Sr4S3 (R-3m), (10-11) surface, 3.6 Å film by HSE06 hybrid DFT -> density of states within about 0.2 eV of the Fermi energy 0.342 states/eV per atom
Sc6RuP2 (P-62m), (10-10) surface, 12.4 Å film by HSE06 hybrid DFT -> density of states within about 0.2 eV of the Fermi energy 0.626 states/eV per atom